Within RPBE on rescaled r2SCAN geometries, N bound to the Al vacancy in cubic Al3Sc in #221 (N adjacent to 3 Al and 2 Sc) (remark: not checked against measurements) is found to have a binding energy Eb between the vacancy and the N interstitial (zero-point vibrations omitted, positive if binding is favourable) of 0.66 eV and a vacancy trap binding energy for the nitrogen interstitial (attraction positive, r2SCAN ZPVE included) of 0.65 eV. The bound vacancy–nitrogen pair in hexagonal Ru in #194 (nearest neighbors of N: 3 Ru) was studied in DFT (r2SCAN) (remark: not checked against measurements), where its binding energy Eb between the vacancy and the N interstitial (zero-point vibrations omitted, positive if binding is favourable) equals 1.23 eV and its Eb of interstitial N to the vacancy (with ZPE, Eb > 0 for attraction) equals 1.24 eV. N bound to the Al vacancy in tetragonal CuAl2 in #140 (nearest neighbors of N: 4 Al) was studied in r2SCAN+rVV10 on rescaled r2SCAN geometries (remark: not checked against measurements), where its binding energy Eb between the vacancy and the N interstitial (zero-point vibrations omitted, positive if binding is favourable) equals 0.24 eV and its vacancy trap binding energy for the nitrogen interstitial (attraction positive, r2SCAN ZPVE included) equals 0.24 eV. N bound to the Si vacancy in orthorhombic RhSi in #62 (N adjacent to 2 Si and 3 Rh) was studied in DFT (r2SCAN) (remark: not checked against measurements), where its binding energy Eb between the vacancy and the N interstitial (zero-point vibrations omitted, positive if binding is favourable) equals 1.10 eV and its Eb of interstitial N to the vacancy (with ZPE, Eb > 0 for attraction) equals 1.14 eV. Within PBEsol on rescaled r2SCAN geometries, the bound vacancy–nitrogen pair in cubic Al in #225 (nearest neighbors of N: 4 Al) (remark: not checked against measurements; a site further from the vacancy may bind it more) is found to have a binding energy Eb between the vacancy and the N interstitial (zero-point vibrations omitted, positive if binding is favourable) of -0.04 eV and a vacancy trap binding energy for the nitrogen interstitial (attraction positive, r2SCAN ZPVE included) of -0.04 eV. N trapped at a vacancy in Co in P63/mmc (ferromagnetic, N next to 5 Co) was studied in r2SCAN on rescaled RPBE geometries (remark: not checked against measurements; this functional tends to overestimate metals' moments), where its binding energy Eb between the vacancy and the N interstitial (zero-point vibrations omitted, positive if binding is favourable) equals 0.50 eV and its vacancy trapping energy of interstitial nitrogen (ZPE from RPBE, positive if trapping is favorable) equals 0.51 eV. N bound to the Ru vacancy in tetragonal Ru2Al3 in #139 (nearest neighbors of N: 5 Al) was studied in r2SCAN+rVV10 on rescaled r2SCAN geometries (remark: not checked against measurements), where its binding energy Eb between the vacancy and the N interstitial (zero-point vibrations omitted, positive if binding is favourable) equals 1.11 eV and its vacancy trap binding energy for the nitrogen interstitial (attraction positive, r2SCAN ZPVE included) equals 1.12 eV.